Simulation summary

orthorhombic Ga$_2$GeO$_5$ (Pnnm) was studied in GLLB-SC, where its calculated energy gap at the GLLB-SC level equals 5.17 eV.